r²SCAN+rVV10 run on rhombohedral P finished: ΔEf = 0.1 eV atom⁻¹ [measured: P (phase not stated): formation enthalpy -4.2 kcal/mol (relative to solid P4)]
r²SCAN+rVV10 run on Ag2GaBS4 [I-4] finished: ΔEf = -0.5 eV atom⁻¹
r²SCAN run on BaBe₂N₂ [No. 140] finished: ΔEf = -1.1 eV atom⁻¹
r²SCAN run on Li₅Ni₃N₃ [No. 189] finished: ΔEf = -0.4 eV atom⁻¹
r²SCAN+rVV10 run on HfH₂Te [No. 160] finished: ΔEf = -0.6 eV atom⁻¹
r²SCAN run on Cs₃AuO [No. 194] finished: ΔEf = -0.8 eV atom⁻¹
r²SCAN run on Fe₂Co₃Ge [No. 164] finished: ΔEf = -0.2 eV atom⁻¹
r²SCAN run on NaAs [No. 19] finished: ΔEf = -0.5 eV atom⁻¹ [measured: formation enthalpy -96.2 kJ/mol (single crystal, 298.15 K)]